OFR2 gives YCuS2 in No. 12 (remark: doubtful: it includes the strain energy of another functional's geometry) a heat of formation of -1.52 eV atom⁻¹.

RPA@r²SCAN predicts that TiPtAl2 in No. 123 has a heat of formation of -0.71 eV atom⁻¹.

optB88-vdW predicts that Mg4Sn2STe5 in No. 156 (remark: doubtful: it includes the strain energy of another functional's geometry) has a heat of formation of -0.75 eV atom⁻¹.

MACE-MPA-0 (machine-learned potential) gives ZnGa2GeO6 in P-6m2 a heat of formation of -1.63 eV atom⁻¹.

r2SCAN gives Pt2Ni3TiAl6 in No. 38 a heat of formation of -0.71 eV atom⁻¹.

r²SCAN-L predicts that Ta2GaSe2 in R-3m (remark: doubtful: it includes the strain energy of another functional's geometry) has a heat of formation of -0.42 eV atom⁻¹.

r²SCAN-L gives MnCu2Ga in No. 225 (initial space group: Fm-3m) a heat of formation of -0.09 eV atom⁻¹.

r2SCAN predicts that AgAlTiSe4 in No. 82 has a heat of formation of -0.87 eV atom⁻¹.

LDA gives Ge2Sn3S6Se4 in No. 156 (remark: doubtful: it includes the strain energy of another functional's geometry) a heat of formation of -0.34 eV atom⁻¹.

r2SCAN predicts that CaLaIr4As4 in No. 123 has a heat of formation of -0.72 eV atom⁻¹.

PBEsol predicts that Sc3MoHf3N8 in R-3m has a heat of formation of -1.74 eV atom⁻¹.

vdW-DF-C09 predicts that Sr4Bi2O in I4/mmm has a heat of formation of -1.74 eV atom⁻¹.